[HSE06] monoclinic hafnia, O_{i}, charge +1, spin 1/2, about C1 symmetry, nucleus: Hf with 8 O at 2.04 to 2.77 Å, 2.77 Å from the atom with the most spin (remark: the isotropic part lacks core polarization): ¹⁷⁷Hf Fermi contact hyperfine interaction = 4.39 MHz, ¹⁷⁷Hf dipolar HFC A_dip (A∥ = A_iso + 2A_dip) = 1.69 MHz